First-principles data

nitrided SiO2 on (001) silicon, O atom (bonded to 2 Si at 1.64 to 1.65 Å with an angle of 127°; 2.8 Å from the defect's centre; 1.9 Å into the amorphous SiO2 from the interface) at a Si dangling bond (backed by three Si) with added OH (charge 0; 0.1 Å into the Si from the interface) in a stack; HSE06 ΔSCF (remark: atoms' shifts narrowly missed their lab check; one small model of the interface); O 1s binding energy shift with respect to the same atom without the defect 0.32 eV